| Formula | Symmetry | Case | Theory | Remark | Result |
|---|---|---|---|---|---|
| CuMo2Nb | P4/mmm | - | MACE-MPA-0 (machine-learned potential) | - | formation energy 0.14 eV/atom |
| C2CuNa | P4/mmm | - | rev-vdW-DF2 | - | calculated smallest direct gap 1.057 eV |
| WVS2Se2 | P-6m2 | - | HSE06+D3(BJ) | - | lowest optical phonon at the zone centre (negative if imaginary) 33.73 cm⁻¹ |
| CdInNiRh | F-43m | - | MACE-MPA-0 (machine-learned potential) | - | formation energy -0.16 eV/atom |
| CaCo2Ge2 | I4/mmm | lattice fixed to that of BaCo2Ge2 | GGA-PBEsol | - | calculated band gap 0.00 eV |
| AcBr2I | Cmcm | +2% uniaxial strain along [010] | GGA-PBEsol | - | volume 33.3 Å³/atom |
| D022 Al3Ta | I4/mmm | -1.5% biaxial strain in (100), no Poisson relaxation | EAM (force field) | - | lowest optical phonon at the zone centre (negative if imaginary) 116.8 cm⁻¹ |
| Pb2SeTe | Pmm2 | - | SCAN | - | formation energy -0.48 eV/atom |
| Mo4Nb2W3 | P-3m1 | biaxially strained by -0.5% in the (0001) plane | HSE06 hybrid DFT | - | density of states within about 0.2 eV of the Fermi level 0.306 states/eV per atom; energy relative to the unstrained cell 1.098 meV/atom; mean in-plane stress, positive in tension -2.117 GPa |
| Mg5Se3Te2 | R3m | - | GGA-PBEsol | - | static dielectric constant 7.7 |
| Cu2PSe4 | I-42m | - | SevenNet-l3i5 (machine-learned potential) | - | shear modulus (Hill average) 11.44 GPa; Young's modulus (Hill average) 30.90 GPa; elastic constant C11 44.24 GPa; elastic constant C12 27.72 GPa; elastic constant C13 31.12 GPa; elastic constant C33 42.01 GPa |
| Mo2Ta | Fd-3m | - | r2SCAN meta-GGA | - | volume 16.9 Å³/atom |
| AgCuCdSnSeS3 | P1 | -3% biaxial strain in the (010) plane | HISS | - | calculated band gap 1.70 eV |
| CaPb4S2Se3 | Cm | - | r2SCAN meta-GGA | - | density 6.993 g/cm³; mean distance to the nearest neighbour 2.942 Å; lattice constant a 13.53 Å; lattice constant b 6.065 Å; lattice constant c 9.572 Å; β of the conventional cell 135.0 ° |
| SrZn5 | P6/mmm | - | GGA-PBEsol | without LO-TO splitting | highest zone-center phonon frequency 209 cm-1 |
| Li3Ru | P63/mmc | lattice fixed to that of Mg3Ru | HSE06 hybrid DFT | - | density of states within about 0.2 eV of the Fermi level 0.489 states/eV per atom; spin polarisation near the Fermi level -51.60 %; largest spin moment on one atom 2.037 μB |
| Mo5NbW2 | I4/mmm | - | DFT-LDA | - | density of states within about 0.2 eV of the Fermi level 0.540 states/eV per atom |
| Pd2PtTi | P4/mmm | - | r2SCAN+rVV10 | doubtful: the average over energy may be far from the value at the Fermi level itself, and can even change the other way | density of states within about 0.2 eV of the Fermi level 0.338 states/eV per atom; mean Fermi velocity 2.720 10⁵ m/s |
| Ti4ZrMo3C4 | R3m | - | GGA-PBEsol | - | volume 13.0 Å³/atom |
| CaF6W | P312 | - | PET-MAD-S 1.6 (machine-learned potential) | - | shear modulus (Hill average) 12.77 GPa; Young's modulus (Hill average) 33.96 GPa; elastic constant C11 35.50 GPa; elastic constant C12 24.56 GPa; elastic constant C13 33.58 GPa; elastic constant C33 75.69 GPa |
| MnAu2 | I4/mmm | - | TM | - | volume 16.1 Å³/atom |
| Co3Ge2 | R-3m | - | r2SCAN meta-GGA | without LO-TO splitting | highest zone-center phonon frequency 347 cm-1 |
| O5TiV2 | Cmcm | lattice fixed to that of Al2TiO5 | r2SCAN meta-GGA | - | mean distance to the nearest neighbour 1.858 Å; mean distance from the V site to its 6 nearest neighbours 1.936 Å |
| CaMg2P2 | P-3m1 | -3.6% uniaxial strain along [0001], other dimensions held | GGA-PBEsol | - | lowest optical phonon at the zone centre (negative if imaginary) 171.9 cm⁻¹ |